Simulation summary

[PBE] AgSbTe2(11-20) surface (space group R-3m, No. 166), slab thickness = 4.3 Å: E_vac − E_CBM = 3.54 eV